Calculated properties

r²SCAN+rVV10 shifted to the HSE06 gap run on Ra(AsF6)2 [P1] finished: E_onset (direct absorption, α = 1/μm) = 8.47 eV, calculated blueshift of the absorption onset from the bandgap = 0.46 eV, E_onset (direct absorption, α = 10/μm) = 8.81 eV, α at 589 nm (direct transitions only) = 0.00 per μm, ideal solar cell efficiency for a 0.5 μm thick absorber with direct absorption only = 0.0 %
r²SCAN+rVV10 shifted to the HSE06 gap run on Ce2 K3 S6 Y1 [C2/m, no. 12] finished: E_onset (direct absorption, α = 1/μm) = 3.00 eV, calculated blueshift of the absorption onset from the bandgap = 0.07 eV, E_onset (direct absorption, α = 10/μm) = 5.46 eV, α at 589 nm (direct transitions only) = 0.00 per μm, ideal solar cell efficiency for a 0.5 μm thick absorber with direct absorption only = 4.0 %
r²SCAN+rVV10 shifted to the HSE06 gap run on Ga1 P1 S2 Se2 [P222, no. 16] finished: E_onset (direct absorption, α = 1/μm) = 2.91 eV, calculated blueshift of the absorption onset from the bandgap = 0.35 eV, E_onset (direct absorption, α = 10/μm) = 3.77 eV, α at 589 nm (direct transitions only) = 0.00 per μm, ideal solar cell efficiency for a 0.5 μm thick absorber with direct absorption only = 4.7 %
r²SCAN shifted to the HSE06 gap run on Am1 F6 Fr1 [R-3, no. 148] finished: E_onset (direct absorption, α = 1/μm) = 4.09 eV, calculated blueshift of the absorption onset from the bandgap = 0.25 eV, E_onset (direct absorption, α = 10/μm) = 5.52 eV, α at 589 nm (direct transitions only) = 0.00 per μm, ideal solar cell efficiency for a 0.5 μm thick absorber with direct absorption only = 0.0 %